{"compound": "GaAg₂BO₄", "space_group": "Pc", "method": "r2SCAN meta-GGA", "theoretical bandgap energy [eV]": 1.07}
{"compound": "ZrBaSe₃ (101) surface", "space_group": "Pnma", "method": "r2SCAN+rVV10", "γ_surf [J/m^2]": 0.64}
{"compound": "WVScO₇", "space_group": "P-1", "method": "r2SCAN+rVV10", "volume per atom [Å^3/atom]": 12.6}
{"compound": "InMg₃N₃", "space_group": "R3m", "method": "r2SCAN meta-GGA", "volume per atom [Å^3/atom]": 13.4}